First-principles data

With r2SCAN, we obtain for Li4CrU3S8 (#12) a barycentre of the filled part of the S 3p band referenced to the Fermi energy of -3.89 eV. With r2SCAN, we obtain for Sc4Rh2PdZn (R-3m) an intensity reflection coefficient at 450 nm of 30 %, an intensity reflection coefficient at 550 nm of 42 %, an intensity reflection coefficient at 633 nm of 46 % and an intensity reflection coefficient at 650 nm of 47 %. Calculations on MgPt3Zn2 (#65) with r2SCAN yield a hyperbolic bandwidth of 0.00 eV and an average interband ε₂ between 800 and 2500 nm of 17. With r2SCAN, we obtain for NaAg2RhF6 (R-3) an electronic band gap at the r2SCAN level without SOC of 2.12 eV. With r2SCAN, we obtain for Au2GaGe (#160) a volume-normalized absorption cross section of a small nanosphere in water (400–700 nm) of 9.5 μm²/μm³ and a volume-normalized absorption cross section of a small nanosphere in water (700–1350 nm) of 1.9 μm²/μm³. Calculations on YNi4Ga8 (I4/mmm) with r2SCAN yield a rigidity modulus of 70.0 GPa, a Young's modulus of 178 GPa, a Poisson ratio of 0.27, a crystal density of 7.94 g/cm^3, an incompressibility K of 131 GPa and a universal elastic anisotropy index of 0.04. Calculations on TmAlS3 (Ama2) with HSE06 (remark: 4f levels left out) yield a calculated Eg (direct) of 3.39 eV. With r2SCAN, we obtain for La3ThPa2N6 (C2/m) a La 5d PDOS at EF (states/eV/La atom) of 0.61, a La 4f PDOS at EF (states/eV/La atom) of 0.082, a Th 6d PDOS at EF (states/eV/Th atom) of 0.32, a Th 5f PDOS at EF (states/eV/Th atom) of 0.12, a Pa 6d PDOS at EF (states/eV/Pa atom) of 0.14 and a Pa 5f PDOS at EF (states/eV/Pa atom) of 0.64. Calculations on NH4CuCl3 (#115) with r2SCAN yield a heat of formation of -0.68 eV atom⁻¹. Calculations on V2Ni6Pd (#12) with r2SCAN yield a DOS at the Fermi level of 0.82 per eV per atom. Calculations on Er2Rh3Ge (#166) with r2SCAN yield a heat of formation of -0.99 eV atom⁻¹. With r2SCAN, we obtain for Hf2Nb2Pd (#139) a hyperbolic bandwidth of 0.00 eV and an average interband ε₂ between 800 and 2500 nm of 50.